DFT results

| formula | space group | case | functional | remark | result |
|---|---|---|---|---|---|
| monoclinic ZrTi2Sn2Se10 | C2/m, #12 | sheet, 2 layers | DFT (LDA) | - | electron affinity 5.7 eV |
| tetragonal Ta5Se4 | I4/m, #87 | - | PET-MAD-S 1.6 (machine-learned potential) | - | elastic constant C44 90.89 GPa; highest zone-centre vibration of the computed cell 247.2 cm⁻¹; Poisson's ratio (Hill average) 0.260; longitudinal speed of sound in a polycrystal 4.348 km/s; transverse speed of sound in a polycrystal 2.475 km/s; elastic Debye temperature 310.3 K |
| tetragonal Rh2NiAl3 | P4/mmm, #123 | - | SevenNet-0 (machine-learned potential) | - | shear modulus (Hill average) 36.63 GPa; Young's modulus (Hill average) 102.8 GPa; elastic constant C11 206.2 GPa; elastic constant C12 170.8 GPa; elastic constant C13 160.5 GPa; elastic constant C33 196.3 GPa |
| monoclinic KFeAgF6 | C2, #5 | - | DFT-PBEsol | - | energy of formation -2.0 eV/atom |
| Ca2Cu2Ga | - | (100) film, about 8 Å thick, with Ba for the outermost Ca | HISS | - | work function 2.2 eV |
| hexagonal Sc3CoIn | P63/mmc, #194 | - | DFT-PBEsol | - | energy of formation -0.4 eV/atom |
| A15 trimolybdenum silicide | Pm-3n, #223 | tin substituting for silicon (SnSi), 1 in 8 | DFT-r2SCAN | - | substitution energy 1.8 eV |
| 6R-tantalum diselenide | - | hafnium substituting for tantalum (HfTa) (site 2 of 2), 25% Hf | optB88-vdW | - | density of states within about 0.4 eV of the Fermi level 0.514 states/eV per atom |
| (010) monoclinic Rb2HOCl surface | P21/m, #11 | 8.8 Å film | sX-LDA | - | electron affinity 1.6 eV |
| trigonal HfMoN | P3m1, #156 | neutral vacant hafnium site (VHf), 27-atom cell, from the pure elements | TPSS | doubtful: it includes the strain energy of another functional's geometry | defect formation energy 3.9 eV |
| orthorhombic In13Bi3 | Amm2, #38 | neutral interstitial hydrogen atom (H_i), 32-atom cell, Bi-rich | PET-OMAD-S (machine-learned potential) | doubtful: it relaxed to a cell whose proportions differ from the given one's by over 8% | defect formation energy 0.7 eV |
| trigonal Pt7ZnCu | P312, #149 | - | DFT-PBEsol | - | volume 14 Å³/atom |
| Cu3Au-type MnPd3 | - | neutral vacant manganese site (VMn), 32-atom cell | DFT-HSE06 | - | density of states within about 0.4 eV of the Fermi level 0.424 states/eV per atom; spin polarisation near the Fermi level -47.63 %; net spin moment of the cell 37.78 μB; largest spin moment on one atom 4.480 μB |
| HfSn3S4Se4 | P3m1 | neutral S vacancy (site 1 of 4), 36-atom cell, from the pure elements | PET-OMat-S+D3(BJ) (machine-learned potential) | - | defect formation energy 3.9 eV |
| KTlCu2Cl4 | I222 | (100) surface, 11.0 Å film | DFT-PBEsol | - | surface energy 0.1 J/m2 |
| orthorhombic Ag6Cu5Al | Amm2, #38 | neutral vacant silver site (VAg) (next to 8 Ag, 2 Al and 2 Cu), 36-atom cell | DFT-PBEsol | - | density of states within about 0.4 eV of the Fermi level 0.320 states/eV per atom |